We ran r2SCAN+rVV10 on CaLaYPo4 (Cm) and found that its incompressibility is 27 GPa.
When the niobium tungsten oxide NbWO4 (P2_1) is calculated with r2SCAN, the incompressibility is 273 GPa.
We ran r2SCAN+rVV10 on Na6Cd2O2(O2)3 (R3m) and found that its incompressibility is 70 GPa.
We ran PBEsol on the magnesium vanadium boride MgV2B6 (P6_3/mmc) and found that its incompressibility is 247 GPa.
When the magnesium ruthenium oxide Mg2RuO4 (P4_122) is calculated with r2SCAN, the incompressibility is 163 GPa.
When TaOI2Br (C2/m) is calculated with r2SCAN+rVV10, the incompressibility is 26 GPa.
We ran r2SCAN on InSnTe (R-3m) and found that its incompressibility is 20 GPa.
We ran r2SCAN on Ta3Ru5 intermetallic (Pbam) and found that its incompressibility is 276 GPa.